DFT results

Calculations on the band of the Si-B stretch of BH2 bonded to Si (mixed with the motion of the slab's own bonds; one mode per cell) at the reacting site after the step BH3(g) → BH2* + H* (at two bonded surface atoms (bare Si and bare Si)) on otherwise H-covered Si(110) (1.3 nm² cell) with r2SCAN+rVV10 (remark: the product may have lower forms) yield a harmonic wavenumber of 674 cm-1 and a harmonic wavenumber with D in place of H of 626 cm-1. Calculations on boron at the silicon position complexed with an interstitial hydrogen atom (B_{Si}–H_{i}) in α-quartz silicon dioxide [P3221] (charge 0, C1 symmetry, local vibrational mode: the 4th highest of 7, a bend or wag of H across its bond to O, in a phonon gap) with r2SCAN meta-GGA (remark: its lab check passed, but had no case like this) yield a harmonic wavenumber of 991 cm-1. Calculations on the band of the O-Si stretch of SiH3 bonded to O (mixed with the antisymmetric deformation of SiH3 bonded to O; skeletal bend at Al bonded to six O; one mode per cell) at the reacting site after the step O-H* + SiH3(NSi2H6) → O-SiH3* + disilazane on hydroxylated (0001) surface of α-Al2O3 at a bridging OH coverage of 15.3 nm⁻² (1.4 nm² surface cell) with DFT (PBEsol) (remark: such values missed their lab check in r2SCAN+rVV10; the product may have lower forms) yield a harmonic wavenumber of 928 cm-1. Calculations on scandium at the silicon position complexed with a native carbon interstitial (Sc_{Si}–C_{i}) in 4H-carborundum (4H polytype, charge -1, Cs symmetry, local vibrational mode: the 3rd highest of 3, mostly of atoms other than the defect's C, in a phonon gap) with PBEsol at r2SCAN's lattice (remark: its lab check passed, but had no case like this) yield a harmonic wavenumber of 651 cm-1. Calculations on gaseous IrClBr⁺ (quintet, cation of: bromochloroiridium) with ωB97X-D3(BJ) (remark: a ground state's spin is unsure) yield a harmonic wavenumber (mode 1 of 3 in ascending order) of 23 cm-1, a harmonic wavenumber (mode 2 of 3 in ascending order) of 320 cm-1 and a harmonic wavenumber (mode 3 of 3 in ascending order) of 467 cm-1. Calculations on a gain peak (mostly the scissor of NH2 bonded to two Si) in the infrared difference spectrum (after less before, reacting groups only, field normal to the surface, 20 cm-1 line width) of the step N-MoF5* + N2H4 → N-MoF4(NHNH2)* + HF (earlier: MoF6 binds at N-H and loses F as HF; one surface proton had also moved) on β-phase Si3N4 (0001) surface with areal densities of 6.0 NH2/nm² and 6.0 NH/nm² (1.5 nm² surface cell) with r2SCAN+rVV10 (remark: such values missed their lab check in r2SCAN+rVV10; the product may have lower forms) yield a harmonic wavenumber of 1575 cm-1. With r2SCAN+rVV10, we obtain for a gain peak (mostly the wag of CH2 bonded to C and S) in the infrared difference spectrum (after less before, reacting groups only, field normal to the surface, 20 cm-1 line width) of the step OH* + EtSH → SEt* + H2O on hydroxylated monoclinic HfO2(-111), with 2.3 terminal OH and 2.3 bridging OH per nm² (1.3 nm² cell) (remark: such values missed their lab check in r2SCAN+rVV10; the product may have lower forms) a harmonic wavenumber of 1279 cm-1. Calculations on the band of the Ge-O stretch of O bonded to Ge and Hf (mixed with the Hf-O stretch of O bonded to Ge and Hf; one mode per cell) at the reacting site after the step O-H* + Hf(NEtMe)4 → O-Hf(NEtMe)3* + HNEtMe on 2×1-reconstructed (100) face of germanium with each row consisting of identically oriented OH–Ge–Ge–H dimers (1.3 nm² surface cell) with DFT (PBEsol) (remark: the product may have lower forms) yield a harmonic wavenumber of 828 cm-1.